Simulation summary

r2SCAN with HSE06 band edges run on Mg2Cu on top of In2AsP(001) (remark: this method failed its lab check) finished: n-type Schottky barrier height = -0.30 eV
HSE06 run on amorphous Si3N4, Os on Si's site, mean over sites (remark: this method failed its lab check in oxides; a learned potential made the glass) finished: (0/2−) level relative to the valence band maximum = 2.56 eV, (0/2−) level's depth below the conduction band minimum = 1.65 eV